Simulation summary

| formula | symmetry | system | functional | remark | result |
|---|---|---|---|---|---|
| ScCu2NiB | P4/mmm | - | DFT-HSE06 | - | min. optical phonon freq. at Γ (imag. as negative) -104.8 cm⁻¹ |
| Ba2 O8 Sn3 | #12 | biaxially strained by +1.5% in the (001) plane | DFT-r2SCAN | - | E<sub>strain</sub> 2.910 meV/atom; average in-plane normal stress (+ tensile, − compressive) 1.887 GPa |
| ordered Ba<sub>0.5</sub>Sr<sub>0.5</sub>Ag<sub>2</sub> | #71 | - | DFT-HSE06 | without LO-TO splitting | highest phonon wavenumber at q = 0 (without LO–TO splitting) 131 cm⁻¹ |
| N1 Ni3 Sn1 | #221 | biaxially strained by +3% in the (111) plane | vdW-DF3-opt2 | - | density of states within about 0.2 eV of the Fermi energy 0.768 states/eV per atom; E<sub>strain</sub> 10.29 meV/atom; average in-plane normal stress (+ tensile, − compressive) 4.746 GPa |
| C2 Ga1 Hf4 P1 | #187 | - | DFT-r2SCAN | - | min. optical phonon freq. at Γ (imag. as negative) 69.86 cm⁻¹ |
| Br4 Li2 Mg1 | #65 | - | r²SCAN+D3(BJ)-ATM | - | ΔH<sub>f</sub> -1.90 eV atom⁻¹ |
| B4PAsSb2 | I-42m | - | DFT (LDA) | - | atomic volume 14.8 A^3/atom |
| Al1 Zn4 | #65 | - | DFT-r2SCAN | - | density of states within about 0.2 eV of the Fermi energy 0.248 states/eV per atom; polarization-averaged intraband plasma energy 7.000 eV; product of resistivity and electron mean free path, averaged over directions 11.88 10⁻¹⁶ Ω m² |
| Pt1 S1 Se2 Te1 Zr1 | #8 | - | r²SCAN+D3(BJ) | - | crystallographic density D<sub>x</sub> 7.121 g/cm3; average nearest-neighbor distance 2.531 angstrom; lattice parameter along the a axis 12.12 angstrom; b 7.505 angstrom; c-axis lattice parameter 8.662 angstrom; lattice angle β of the conventional cell 134.4 degrees |
| Cs2PdF3Cl | Amm2 | - | DFT-HSE06 | - | calculated smallest direct gap 3.965 eV |
| Lu2PdAg | P4/mmm | - | DFT-PBEsol | without LO-TO splitting | highest phonon wavenumber at q = 0 (without LO–TO splitting) 129 cm⁻¹ |
| NiCo3GeSi3 | R3 | - | DFT-PBEsol | - | calculated band gap E<sub>g</sub> 0.00 eV |
| ordered In<sub>0.5</sub>Al<sub>0.5</sub>Sb | #160 | - | DFT-HSE06 | - | calculated smallest direct gap 1.054 eV |
| ordered Sn<sub>0.25</sub>Ge<sub>0.75</sub>Se<sub>0.25</sub>Te<sub>0.75</sub> | #6 | biaxially strained by -1% in the (001) plane | DFT-HSE06 | - | calculated smallest direct gap 0.831 eV |
| Cu2 Pb1 Sb2 Sr1 | #164 | - | PET-OMat-S (machine-learned potential) | - | bulk modulus B 49 GPa |
| C2 N2 Ta1 W3 | #156 | - | PET-OMAD-S (machine-learned potential) | - | G<sub>Hill</sub> 218.2 GPa; isotropic Young's modulus in the Voigt–Reuss–Hill (VRH) scheme 544.2 GPa; elastic tensor component C<sub>11</sub> 577.0 GPa; elastic tensor component C<sub>12</sub> 222.7 GPa; elastic tensor component C<sub>13</sub> 229.1 GPa; elastic tensor component C<sub>33</sub> 731.4 GPa |